Calculated properties

Formula, Symmetry, System, Method, Result
cubic Ir1 Sb1 Th1, F-43m, "temperature: 900, carriers: holes, doping: 19", r2SCAN meta-GGA, "AMSET p-type PF_best/PF_worst at 900 K and the optimal doping for the best axis 1.0; dimensionless figure of merit at 900 K, optimized over hole concentration, for an assumed phonon thermal conductivity 2.84; valence-band deformation potential 1.0 eV; ε∞ (AMSET input) 20.8; relative permittivity εr (static, AMSET input) 28.1"
La3AlPo6, Cmc21, "temperature: 900, carriers: holes, doping: 19", r2SCAN meta-GGA, "AMSET p-type PF_best/PF_worst at 900 K and the optimal doping for the best axis 2.2; dimensionless figure of merit at 900 K, optimized over hole concentration, for an assumed phonon thermal conductivity 0.41; valence-band deformation potential 2.0 eV; ε∞ (AMSET input) 9.3; relative permittivity εr (static, AMSET input) 15.6; polar phonon effective energy ħω_eff 17 meV"